First-principles data

When RbPaPuO6 (Imma) is calculated with DFT (r2SCAN), the electron density of states mass is 5.6 m_e, the effective density of conduction states at 300 K is 3.3e+20 per cm³, the distance to the next conduction band of its spin is 0.04 eV, the hole mass is 16 m_e, the hole density of states mass is 9.9 m_e and the effective density of valence states at 300 K is 7.8e+20 per cm³.
We ran r2SCAN+rVV10 on RbAu2SbSe4 (I222) and found that its electron density of states mass is 0.74 m_e, its effective density of conduction states at 300 K is 1.6e+19 per cm³, its distance to the next conduction band is 1.17 eV, its hole mass is 0.62 m_e, its hole density of states mass is 0.78 m_e and its effective density of valence states at 300 K is 1.7e+19 per cm³.
We ran r2SCAN+rVV10 on triclinic C13H10N2O3 (P-1) and found that its electron density of states mass is 6.1 m_e, its effective density of conduction states at 300 K is 3.7e+20 per cm³, its distance to the next conduction band is 0.00 eV, its hole mass is 11 m_e, its hole density of states mass is 10 m_e and its effective density of valence states at 300 K is 8.1e+20 per cm³.
We ran DFT (r2SCAN) on monoclinic Li2YReN4 (C2) and found that its electron density of states mass is 2.3 m_e, its effective density of conduction states at 300 K is 8.6e+19 per cm³, its distance to the next conduction band is 0.23 eV, its hole mass is 3.1 m_e, its hole density of states mass is 3.9 m_e and its effective density of valence states at 300 K is 1.9e+20 per cm³.
When matlockite (PbClF) (P4/nmm) is calculated with DFT (r2SCAN), the electron density of states mass is 0.45 m_e, the effective density of conduction states at 300 K is 7.7e+18 per cm³, the distance to the next conduction band is 1.53 eV, the hole mass is 1.2 m_e, the hole density of states mass is 6.1 m_e and the effective density of valence states at 300 K is 3.8e+20 per cm³.
We ran DFT (r2SCAN) on rhombohedral Ca2CuO2Br (R-3m) and found that its electron density of states mass is 2.8 m_e, its effective density of conduction states at 300 K is 1.2e+20 per cm³, its distance to the next conduction band is 1.73 eV, its hole mass is 22 m_e, its hole density of states mass is 31 m_e and its effective density of valence states at 300 K is 4.3e+21 per cm³.
When monoclinic C9H15ClN2O3 (P21) is calculated with r2SCAN+rVV10, the electron density of states mass is 4.1 m_e, the effective density of conduction states at 300 K is 2.1e+20 per cm³, the distance to the next conduction band is 0.40 eV, the hole mass is 4.8 m_e, the hole density of states mass is 4.4 m_e and the effective density of valence states at 300 K is 2.3e+20 per cm³.
We ran DFT (r2SCAN) on orthorhombic RbLiGd2S4 (Cmcm) and found that its electron density of states mass is 0.90 m_e, its effective density of conduction states at 300 K is 2.1e+19 per cm³, its distance to the next conduction band of its spin is 0.00 eV, its hole mass is 1.6 m_e, its hole density of states mass is 3.5 m_e and its effective density of valence states at 300 K is 1.7e+20 per cm³.
When triclinic Na2CuHgCl6 (P1) is calculated with r2SCAN+rVV10, the electron density of states mass is 12 m_e, the effective density of conduction states at 300 K is 1.1e+21 per cm³, the distance to the next conduction band of its spin is 1.50 eV, the hole mass is 9.1 m_e, the hole density of states mass is 9.0 m_e and the effective density of valence states at 300 K is 6.8e+20 per cm³.
We ran r2SCAN+rVV10 on Cs3RbCd2Cl8 (P-3m1) and found that its electron density of states mass is 0.48 m_e, its effective density of conduction states at 300 K is 8.2e+18 per cm³, its distance to the next conduction band is 1.01 eV, its hole mass is 4.4 m_e, its hole density of states mass is 6.3 m_e and its effective density of valence states at 300 K is 4e+20 per cm³.
We ran DFT (r2SCAN) on monoclinic Mg3SeS2 (Cc) and found that its electron density of states mass is 0.26 m_e, its effective density of conduction states at 300 K is 3.3e+18 per cm³, its distance to the next conduction band is 1.48 eV, its hole mass is 1.7 m_e, its hole density of states mass is 4.5 m_e and its effective density of valence states at 300 K is 2.4e+20 per cm³.
When tetragonal AlCrTaO6 (P42nm) is calculated with r2SCAN+U, the electron density of states mass is 7.0 m_e, the effective density of conduction states at 300 K is 4.7e+20 per cm³, the distance to the next conduction band of its spin is 0.00 eV, the distance to the conduction bottom of the other spin is 1.77 eV, the hole mass is 2.1 m_e and the hole density of states mass is 1.7 m_e.
When orthorhombic Na2S5 (sodium pentasulfide) (Pnma) is calculated with DFT (r2SCAN), the electron density of states mass is 3.4 m_e, the effective density of conduction states at 300 K is 1.6e+20 per cm³, the distance to the next conduction band is 0.00 eV, the hole mass is 2.0 m_e, the hole density of states mass is 3.3 m_e and the effective density of valence states at 300 K is 1.5e+20 per cm³.
When Li2PdF4 (P21/c) is calculated with DFT (r2SCAN), the electron density of states mass is 19 m_e, the effective density of conduction states at 300 K is 2e+21 per cm³, the distance to the next conduction band is 0.00 eV, the hole mass is 1.6 m_e, the hole density of states mass is 5.7 m_e and the effective density of valence states at 300 K is 3.4e+20 per cm³.
We ran DFT (r2SCAN) on orthorhombic Eu(SeO3)Br (Pnma) and found that its electron density of states mass is 21 m_e, its effective density of conduction states at 300 K is 2.4e+21 per cm³, its distance to the next conduction band of its spin is 0.00 eV, its hole mass is 17 m_e, its hole density of states mass is 13 m_e and its effective density of valence states at 300 K is 1.2e+21 per cm³.
When hexagonal AgBiSeS (P63mc) is calculated with r2SCAN+rVV10, the electron density of states mass is 0.53 m_e, the effective density of conduction states at 300 K is 9.8e+18 per cm³, the distance to the next conduction band is 0.00 eV, the hole mass is 1.2 m_e, the hole density of states mass is 5.8 m_e and the effective density of valence states at 300 K is 3.5e+20 per cm³.